compound & case & functional & length of the Cl–La bond formed in the reaction, in the product geometry [Å] \\
\hline
(0001)-oriented LaF₃ surface & ligand transfer F* + AlCl(CH3)2 → Cl* + AlF(CH3)2, which hands Cl to a top La atom (originally bonded to 9 F), A = 1.33 nm² per surface cell & r2SCAN+rVV10 & 2.92 \\